Calculated properties

| Compound | Symmetry | Case | Functional | Remark | Voronoi spin population of the atom [electrons] |
|---|---|---|---|---|---|
| monoclinic HfO2 | P21/c | Si on Hf's site next to Sr on Hf's site, charge -1, spin 1/2, about C1 symmetry, nucleus: Hf with 7 O at 2.05 to 2.23 Å, 2.16 Å from the atom with the most spin | DD-PBE0 on HSE06 geometries | this charge is never the stable one | -0.005 |